At the r2SCAN+D3(BJ) level, Br substituting for Se (site 6 of 7) in TiPt3SSe7 (space group Pm) (14.3% Br) shows a lattice constant a of 6.195 Å, a lattice constant b of 3.688 Å, a mean distance from the doped site to its 3 nearest neighbours of 2.749 Å and a change in volume per atom of 0.753 %.
At the GGA-PBE level, the (001) surface of maslovite (PtBiTe) (6.8 Å film) shows an ionization potential of 4.53 eV.
According to MACE-MPA-0 (machine-learned potential), silver at the silicon position in trigonal titanium orthosilicate (space group No. 150) (1 in 6) has a substitution energy of 11.44 eV.
According to GGA-PBEsol, a sheet of BN has an ionization potential of 5.99 eV.
According to GGA-PBEsol, MoWSi4 (space group Cmmm) has a density of states within about 0.4 eV of the Fermi level of 0.124 states/eV per atom, a shear modulus (Hill average) of 195.6 GPa, a Young's modulus (Hill average) of 455.6 GPa, a highest zone-centre vibration of the computed cell of 445.9 cm⁻¹, a Drude plasma energy (mean over directions) of 2.602 eV and a resistivity times mean free path, ρλ (mean over directions) of 48.95 10⁻¹⁶ Ω m².
At the DFT-LDA level, the (010) surface of SnGe2Se3 (space group Cm) (8.0 Å film) shows a computed smallest direct gap of 0.843 eV.
According to r2SCAN+rVV10, the neutral sulfur vacancy in trigonal ordered MoS₀.₅Se₁.₅ (space group No. 156) (24-atom cell, from the pure elements) (remark: doubtful: it includes the strain energy of another functional's geometry) has a formation energy of 3.50 eV.
According to GGA-PBEsol, gallium at the silicon position in tetragonal magnesium orthosilicate (space group No. 141) (1 in 4) has a net spin moment of the cell of 0.999 μB and a largest spin moment on one atom of 0.130 μB.
According to PET-MAD-S 1.6+D3(BJ) (machine-learned potential), monoclinic BiSbN₂F₂ (space group No. 15) has a formation energy of -0.86 eV per atom.
According to GGA-PBEsol, trigonal In₂GaAs₂Sb (112̄0) (space group No. 156) (6.5 Å film) has a mean distance to the nearest neighbour of 2.580 Å, a distance between the film's outermost nuclei of 5.245 Å and a shortest distance between two atoms of 2.438 Å.
At the DFT-LDA level, the (010) surface of LiMg2Sn (space group Cm) (5.0 Å film) shows a density of states within about 0.2 eV of the Fermi level of 0.499 states/eV per atom.
At the HSE06@PBE level, a sheet of Sn3S2Se4 (space group C2/m) (1 layer) shows an electron affinity of 5.02 eV.
At the DFT-LDA level, chlorine at the selenium position (6-fold site) in a sheet of ordered Sb₂Se₁.₅Te₁.₅ (1 in 6) (remark: doubtful) shows a work function of 4.50 eV.
According to GGA-PBE, tetragonal WGeSi (110) (space group No. 107) (11.5 Å film) has a density of states within about 0.2 eV of the Fermi level of 0.616 states/eV per atom.
At the PET-OMat-S (machine-learned potential) level, tetragonal Mo₂Ga₅ (space group No. 127) shows a formation energy of -0.09 eV per atom.
According to GGA-PBE, orthorhombic SrCu₂O₃ (100) (space group No. 65) (8.0 Å film) has an ionization potential of 4.26 eV.